{"formula": "α-cristobalite SiO2(101) with 4.9 single silanols per nm²", "case": "band of the antisymmetric N-C stretch of CH3 bonded to N (mixed with the rock of CH3 bonded to N; skeletal bend at Si bonded to two C, N and O; one mode per cell) at the reacting site after the step O-H* + SiMe2(NMe2)2 → O-SiMe2(NMe2)* + HNMe2, 1.6 nm² cell", "xc": "r2SCAN+rVV10", "remark": "the product may have lower forms", "average length of the stretching bonds [Å]": 1.469, "Cartesian force constant of the bonded pair projected onto the bond axis [eV/Å²]": 18.8, "relative contribution of the named vibration to the band [%]": 41}
{"formula": "bare amorphous InGaZnO4", "case": "C atom (bonded to H, O and 2 C) of intact adsorbed iPrOH, coverage 0.86 per nm²", "xc": "PBEsol ΔSCF on r2SCAN+rVV10 geometries", "remark": "not checked against measurements; one small patch, and a learned potential made the glass", "core-level C 1s binding-energy shift (relative to C bonded to H, O and 2 C in gaseous iPrOH) [eV]": 0.23}